First-principles data

* W3Mo (space group P42/mmc): optB86b-vdW (remark: doubtful: it includes the strain energy of another functional's geometry) ΔE_f 0.09 eV per atom
* tungsten ditelluride, isolated sheet: LDA (remark: doubtful: it includes the strain energy of another functional's geometry) ΔE_f -0.03 eV per atom
* TiRu2Al (space group P4/mmm): r2SCAN (remark: doubtful: it includes the strain energy of another functional's geometry) ΔE_f -0.82 eV per atom
* CoNiSSe (space group P3m1, no. 156), 1 + 1 superlattice: PBEsol ΔE_f -0.31 eV per atom
* CdMgZn2Se4 (space group P3m1, no. 156): PBEsol ΔE_f -0.75 eV per atom
* Ti2Ta2CN (space group Cmm2, no. 35), 2 + 2 superlattice: PET-OMat-S (machine-learned potential) ΔE_f -0.88 eV per atom
* ScGaInN3 (space group Pm), 1 + 1 superlattice: SevenNet-l3i5+D3(BJ) (machine-learned potential) ΔE_f -0.73 eV per atom
* MgPtTlSi (space group P6_3mc, no. 186): LAK (remark: doubtful: it includes the strain energy of another functional's geometry) ΔE_f -0.31 eV per atom